First-principles data

Compound, Space group, Method, Result
BaPb2BrF5, P4/nmm, r2SCAN, barium phonon band centre 94 cm^-1; lead phonon band centre 84 cm^-1; bromine phonon band centre 67 cm^-1; fluorine phonon band centre 233 cm^-1
rhombohedral BaSr₂(PO₄)₂, No. 166, r2SCAN, barium phonon band centre 113 cm^-1; strontium phonon band centre 124 cm^-1; phosphorus phonon band centre 638 cm^-1; oxygen phonon band centre 481 cm^-1
monoclinic Ba₂CaAl₂As₄, No. 12, r2SCAN+rVV10, barium phonon band centre 80 cm^-1; calcium phonon band centre 179 cm^-1; aluminum phonon band centre 271 cm^-1; arsenic phonon band centre 145 cm^-1
tetragonal In₅Bi₃, No. 140, r2SCAN+rVV10, indium phonon band centre 64 cm^-1; bismuth phonon band centre 52 cm^-1
orthorhombic SmTiO₃, No. 62, r2SCAN+U, samarium phonon band centre 132 cm^-1; titanium phonon band centre 305 cm^-1; oxygen phonon band centre 398 cm^-1
monoclinic Ag₂Sn₃Te₄, No. 12, r2SCAN+rVV10, average phonon frequency 80 cm^-1; θD (from mean phonon frequency) 154 K; maximum phonon gap width Δω_max 0 cm^-1; zero-point energy 14.9 meV atom⁻¹; specific heat at constant volume at 298 K 0.204 J g⁻¹ K⁻¹
LiGaBr3, P21/m, r2SCAN+rVV10, lithium phonon band centre 197 cm^-1; gallium phonon band centre 179 cm^-1; bromine phonon band centre 102 cm^-1
trigonal Li₂CeP₂, No. 164, r2SCAN, lithium phonon band centre 321 cm^-1; cerium phonon band centre 125 cm^-1; phosphorus phonon band centre 227 cm^-1